Simulation summary

Formula	Space group	Theory	Mean atomic volume [Å³ per atom]
ErCuO2	R-3m	r2SCAN	15